We ran r2SCAN+D4 on Cs2AgF4 [No. 64] and found that its local spin moment on Ag is 0.56 μB.